Calculated properties

When negative charge carriers (e⁻) in rhombohedral BiSb3Te6 in R-3m is calculated with HSE06 + spin-orbit coupling, the Seebeck coefficient at 900 K (doping 1e+18 per cm³) is 38 μV/K and the Seebeck coefficient at 900 K (doping 1e+19 per cm³) is -4 μV/K.
We ran r2SCAN meta-GGA on W3Be on top of a-SiO2 (remark: a learned potential made the glass) and found that its unrelaxed work of separation is 1.589 J/m².
We ran r2SCAN meta-GGA on rhombohedral La2Pd15Au2 in R-3m and found that its field gradient Vzz (Au) is 10.4 ×10²¹ V/m² and its field gradient's asymmetry (Au) is 0.00.
We ran r²SCAN+rVV10 on 197Au Mössbauer spectroscopy of monoclinic AgAuBr4 in C2/c and found that its quadrupole splitting (Au) is 0.18 mm/s, its field gradient Vzz (Au) is 1.63 ×10²¹ V/m² and its field gradient's asymmetry (Au) is 0.50.
When tetragonal Mn4Ni15Al in P4/mmm is calculated with r²SCAN + spin-orbit coupling, the magnetic anisotropy constant is -0.12 MJ/m³ and the magnetic anisotropy energy is -0.0091 meV per magnetic atom.
When monoclinic Cd3O2S in Cc is calculated with r2SCAN meta-GGA, the rms displacement at 298 K (Cd, a) is 0.127 Å, the rms displacement at 298 K (Cd, b) is 0.124 Å, the rms displacement at 298 K (Cd, c) is 0.129 Å, the rms displacement at 298 K (O, a) is 0.114 Å, the rms displacement at 298 K (O, b) is 0.111 Å and the rms displacement at 298 K (O, c) is 0.115 Å.
We ran HSE06 hybrid DFT on cobalt incorporated on the copper sublattice (CoCu) in tetragonal CuGa2AsS2 in I-4m2 and found that its transition level above valence band (+1/0) is 1.01 eV and its transition level below conduction band (+1/0) is 0.16 eV.
We ran r²SCAN+U+rVV10 on Hg3VO2F6 in C2/m and found that its electron mass (at 23° from [101]) is 0.91 m_e, its electron mass (along b) is 0.93 m_e and its electron mass (along [10−1]) is 4.3 m_e.
When a film of TaP(001) on SrO(100) is calculated with r²SCAN+rVV10, the shortest distance across is 3.12 Å and the interface dipole is 1.04 eV.
When K4Ru2OF10 in I4/mmm is calculated with r²SCAN shifted to the HSE06 gap, the efficiency of an ideal solar cell 0.5 μm thick by direct absorption is 6.1 %.
We ran r²SCAN+U on rhombohedral iron orthosilicate in R-3 (at 600 K) and found that its frequency below which heat is carried (50%) is 101 cm-1 and its frequency below which heat is carried (90%) is 282 cm-1.
When 197Au Mössbauer spectroscopy of orthorhombic La2AuInSe5 in Cmc21 is calculated with r²SCAN+rVV10, the quadrupole splitting (Au) is 4.02 mm/s, the field gradient Vzz (Au) is 37.3 ×10²¹ V/m² and the field gradient's asymmetry (Au) is 0.32.
When monoclinic Na2Tl2IrO6 in C2/m is calculated with r2SCAN meta-GGA, the field gradient Vzz (Ir) is 13.9 ×10²¹ V/m², the field gradient's asymmetry (Ir) is 0.37, the quadrupole coupling size (Ir) is 274 MHz and the highest NQR line (Ir) is 140 MHz.
We ran r2SCAN meta-GGA on rhombohedral BaLa(BO3)2 in R-3 and found that its Curie temperature is 48 K, its mean field temperature is 137 K, its Curie Weiss temperature is 137 K, its magnon bandwidth is 625 meV, its spin wave stiffness is 441 meV Å² and its exchange stiffness is 1.1 pJ/m.
We ran r²SCAN+rVV10 on monoclinic Ni3IrTe8 in C2/m and found that its field gradient Vzz (Ir) is 9.36 ×10²¹ V/m², its field gradient's asymmetry (Ir) is 0.19, its quadrupole coupling size (Ir) is 185 MHz and its highest NQR line (Ir) is 92.9 MHz.
When monoclinic Cu2HfTe3 in C2/m is calculated with GW (G₀W₀@HSE06), the calculated least direct gap is 0.92 eV, the calculated band gap with spin-orbit coupling is 0.64 eV and the calculated least direct gap with spin-orbit coupling is 0.84 eV.
When hole carriers in monoclinic Sr2Sn3O8 in C2/m is calculated with HSE06 + spin-orbit coupling, the Seebeck coefficient at 600 K (doping 1e+18 per cm³) is 798 μV/K, the Seebeck coefficient at 600 K (doping 1e+19 per cm³) is 600 μV/K, the Seebeck coefficient at 600 K (doping 1e+20 per cm³) is 402 μV/K and the Seebeck coefficient at 600 K (doping 1e+21 per cm³) is 206 μV/K.
When a neutral gallium vacancy (VGa) in monoclinic Cu3Ga3Te4Se2 in C2 (site 4c at 0.12 1.0 0.86, Ga-rich) is calculated with r²SCAN+rVV10 (remark: ends as Cu on Ga's site, 4.2 Å from a vacancy of Cu), the formation energy is 1.4 eV.
When niobium incorporated on the molybdenum sublattice (NbMo) in monoclinic Cs5BiMo4O16 in C2/c (site 8f at 0.21 0.31 0.64, in the growth that favours it most) is calculated with r²SCAN with HSE06 band edges (remark: further charges may be stable), the formation energy with Fermi level at valence band top (charge +2) is 0.25 eV, the formation energy with Fermi level at valence band top (charge 0) is 2.10 eV and the formation energy with Fermi level at valence band top (charge -1) is 3.57 eV.
When orthorhombic Ba3Al2P4 in Pnma is calculated with HSE06 + spin-orbit coupling, the undoped carriers of each sign (900 K) is 1.2e+15 per cm³.
We ran r²SCAN+rVV10 on monoclinic Er(OH)2Cl in P21/m (at 300 K) and found that its heat capacity weighted anharmonic linewidth percent of frequency is 1.8.
We ran r2SCAN meta-GGA on monoclinic Ba8AuIn2 in C2/m and found that its resistivity times mean free path along worst axis is 121 ×10⁻¹⁶ Ω m².
We ran r2SCAN meta-GGA on orthorhombic Ba2Pt2Sn in Immm and found that its field gradient Vzz (Pt) is 28.8 ×10²¹ V/m² and its field gradient's asymmetry (Pt) is 0.67.
When monoclinic NaAgHg2Cl6 in C2/c is calculated with r²SCAN+rVV10, the field gradient Vzz (Hg) is -25.7 ×10²¹ V/m², the field gradient's asymmetry (Hg) is 0.74, the quadrupole coupling size (Hg) is 241 MHz and the highest NQR line (Hg) is 131 MHz.